Ba3CaSe4 (Pm-3m) was studied in PBEsol, where its average ε∞ equals 5.628, its mean long-wavelength refractive index equals 2.372 and its optical anisotropy Δn (ne − no) equals 0.000.

Within r2SCAN, CuNiSrSi (#160) is found to have an electronic DOS in a window of about ±0.2 eV centered on the Fermi energy of 0.424 states/eV per atom, an average band velocity magnitude at EF of 5.879 10⁵ m/s, an orientationally averaged unscreened plasma frequency of 5.049 eV, an intraband plasma frequency ωp (E ∥ ab) of 6.103 eV, a bulk resistivity × MFP, directional mean of 14.11 10⁻¹⁶ Ω m² and an in-plane ρλ product of 9.824 10⁻¹⁶ Ω m².

Within r2SCAN, Cd2Ga2O5 (R3m) (remark: doubtful) is found to have a directional harmonic mean hole mass ⟨1/mh*⟩⁻¹ of 1.231 m_0.

Within HSE06+D3(BJ), NOF (#19) (pressurized to 4.5 GPa) (remark: doubtful: the cells may differ in a second way, such as a distortion that only some of them made, so their differences needn't come from the stated change) is found to have a calculated minimum vertical band gap of 4.372 eV.

InY2RbS4 (#187) (-1% isotropic strain within the (11-20) plane) was studied in optB88-vdW, where its strain energy equals 1.662 meV/atom and its average of the two in-plane principal stresses (tension taken as positive) equals -0.941 GPa.

Within LDA+SOC, PdLi2H4 (#139) is found to have a directional harmonic mean hole mass ⟨1/mh*⟩⁻¹ of 1.215 m_0.

Within mBEEF, ordered Mg0.8Zn0.2Se (#160) (pressurized to 6 GPa) is found to have an atomic volume of 23.3 Å³/atom.

Within HSE06, Sn2ZnBeAs4 (#121) is found to have a CBM effective mass of 0.13 m_0.

GaNaFr2Cl5F (#107) ([110], [001] shear strain component = +1.8%) was studied in PBEsol, where its strain energy equals 0.405 meV/atom and its tangential stress equals 0.295 GPa.

Within LDA, ZnK2RbCsP2 (#160) is found to have a lowest zone-centre optic mode frequency (negative when imaginary) of 36.03 cm-1.

Within r2SCAN, GaAuCaSr (#160) is found to have a ρ_calc of 5.004 g/cc, a mean nearest-neighbor separation of 2.909 Å, a unit cell dimension a of 4.497 Å, a length of lattice vector c of 22.41 Å and a mean bond length between the Au site and its 3 nearest neighbours of 2.597 Å.

AgY2Mg (#225) was studied in PBEsol, where its lowest zone-centre optic mode frequency (negative when imaginary) equals 72.46 cm-1, its λep equals 0.471 and its mean free path of electrons at 300 K equals 3.124 nm.

Within LC-ωPBE, NaSe (#12) is found to have an atomic volume of 23.9 Å³/atom.

CoAuNa2O4 (#8) (+0.75% isotropic strain within the (100) plane) was studied in WC, where its maximum atom-resolved spin moment equals 1.525 Bohr magnetons.

Within PBEsol, BiAg5Ba2Se5S (#8) is found to have a polycrystalline P-wave velocity of 3.355 km/s, a transverse wave speed cT in a polycrystalline solid of 1.637 km/s and an elastic-constant Debye temperature TD of 188.2 K.

Within r2SCAN+rVV10, Ga7NP6 (#119) is found to have an atomic volume of 18.6 Å³/atom.

Ga3As3Te4Se2 (P-1) was studied in r2SCAN, where its lowest zone-centre optic mode frequency (negative when imaginary) equals -93.42 cm-1.

Sr3SbBr3 (#221) was studied in PET-MAD-S 1.6 (machine-learned potential), where its polycrystalline P-wave velocity equals 3.812 km/s, its transverse wave speed cT in a polycrystalline solid equals 2.295 km/s and its elastic-constant Debye temperature TD equals 225.3 K.

PtTiS2Se2 (#12) (using the SnPtS2Se2 cell parameters) was studied in rVV10 (remark: without LO-TO splitting), where its highest phonon wavenumber at q = 0 (without LO–TO splitting) equals 276 cm-1.

Within PET-OMat-S (machine-learned potential), NiCo4 (#71) (-1.2% isotropic strain within the (100) plane) (remark: without LO-TO splitting) is found to have a highest phonon wavenumber at q = 0 (without LO–TO splitting) of 258 cm-1.

ordered GaP0.2As0.8 (#160) was studied in PBEsol (remark: doubtful), where its average ε∞ equals 13.23, its average lattice thermal conductivity at 300 K equals 29.27 W/(m·K), its κ_lat ⊥ c at 300 K equals 31.88 W/(m·K), its lattice thermal conductivity κL along c at 300 K equals 24.06 W/(m·K), its average κL at 300 K (isotopically pure) equals 29.81 W/(m·K) and its mean long-wavelength refractive index equals 3.637. In the lab, GaP0.2As0.8 (alloy, F-43m) shows a thermal conductivity of 0.2 W/(cm K) (polycrystal, 273 K, Te-, Se- or Si-doped, n = 2-4e18 cm-3).

Ga3MgCa (#119) was studied in PET-OMat-S (machine-learned potential), where its bulk modulus B0 equals 48 GPa.

Au2BeSiS4 (#82) was studied in PBEsol, where its formation enthalpy equals -0.42 eV/atom.

ordered Ga0.5Al0.5N (#115) (pressurized to 5 GPa) was studied in r2SCAN, where its atomic volume equals 10.7 Å³/atom.